Calculated properties

As2O5 in P41212, (100) surface, ending in 2 O over As, from the bulk band edges
functional: DFT-r2SCAN
ionization energy: 9.8 eV

ordered In0.2Al0.8Sb in Imm2, Sb-site vacancy, site 2b at 0 0.5 0.22
functional: DFT-HSE06
remark: further charges may be stable
(-/+) level relative to the valence band maximum: 0.73 eV
(-/+) level's depth below the conduction band minimum: 0.87 eV
(3-/-) level relative to the valence band maximum: 1.41 eV
(3-/-) level's depth below the conduction band minimum: 0.19 eV

mercury lead phosphide HgPbP14 in Pnma, H in an interstitial position, in the growth that favours it most
functional: r2SCAN with HSE06 band edges
formation energy ΔE_f with the Fermi level at the center of the bandgap: 1.29 eV

Bi3B5O12 in Pnma, Bi vacancy, site 4c at 0.04 0.25 0.19
functional: r2SCAN+rVV10 with HSE06 band edges
FWHM at room temperature of the luminescence from electron capture by a centre of charge -2: 0.79 eV

strontium scandium oxide SrSc2O4 in Cmcm, (100) facet, top layer SrSc2O4, then SrSc2O4, from the bulk band edges
functional: DFT-r2SCAN
electron affinity χ: 2.1 eV

strontium magnesium vanadium oxide SrMg2V2O8 in I41cd, (110) facet, top layer a half-occupied layer of O, then O (out of MgV2O4), MgV2O3 (out of MgV2O4), a half-occupied layer of O and O
functional: DFT-r2SCAN
surface formation energy: 1.3 J/m²

kermesite (OS2Sb2) in P-1, O-site N, site 2i at 0.07 0.91 0.07
functional: DFT-HSE06
(2+/3+) level relative to the valence band maximum: 0.23 eV
(2+/3+) level's depth below the conduction band minimum: 1.73 eV

C6H12Ga4O18P6 in P-1, (011) facet, top layer a half-occupied layer of O, then O, P, H, GaHO, a half-occupied layer of O and C, from the bulk band edges
functional: DFT-HSE06
ionization energy: 11.4 eV